Simulation summary

With r2SCAN+SOC, we obtain for the AgMgBa (100) surface (I4/mmm, no. 139) (d_slab = 7.1 Å) a work function of 2.70 eV. Calculations on As replacing Se (next to 1 Cu and 2 Sb) in Cu2BaSb2Se6 (P-1, no. 2) (1 of 18 replaced) with PBEsol yield a calculated largest energy gap near the Fermi level of 0.285 eV and a calculated gap between the highest occupied and lowest unoccupied levels of 0.000 eV. Calculations on the (100) surface of YPtAu2 (I4/mmm) (6.1 Å film) with SOGGA (remark: doubtful: it includes the strain energy of another functional's geometry) yield a γ_surf of 1.74 J/m2. With PBEsol, we obtain for the Sc2YN3 (100) surface (Cmcm, no. 63) (d_slab = 11.4 Å) a γ_surf of 1.61 J/m2. Calculations on the neutral As vacancy (site 2 of 2) in Ga3PAsSb (P3m1, no. 156) (calculated in a cell of 36 atoms) with r²SCAN yield a mean radial displacement of the defect's first coordination shell (positive outward) of -0.631 Å and a maximum change in position of a host atom of 2.432 Å. Calculations on MoCr2W2ZrN6 (P312, no. 149) with MS-PBEl yield an average volume per atom of 9.9 Å³ per atom. With mBEEF, we obtain for the SnGa2AuSr (100) surface (Imm2, no. 44) (d_slab = 6.5 Å) (remark: doubtful: it includes the strain energy of another functional's geometry) a γ_surf of 0.80 J/m2. Calculations on Cr2RhRuP4 (Pm, no. 6) with r²SCAN (remark: not the ground state; doubtful: it relaxed to a cell whose proportions differ from the given one's by over 8%) yield a density of states within about 0.4 eV of the Fermi energy of 0.416 states/eV per atom, a near-EF spin polarization of -16.50 %, an isotropic shear modulus μ (Hill approximation) of 93.16 GPa, an E_VRH of 230.6 GPa, a largest normal-mode wavenumber at the simulation cell's Brillouin-zone center of 394.3 cm^-1 and a largest local magnetic moment (spin contribution) of 2.371 μ_B.